Computed values

| Formula | Theory | Remark | Lattice thermal conductivity at 300 K [W m⁻¹ K⁻¹] |
|---|---|---|---|
| Fe<sub>69</sub>Ta<sub>16</sub>C<sub>10</sub>B<sub>5</sub> glass | r2SCAN meta-GGA | a learned potential made the glass; this method failed its lab check | 0.62 |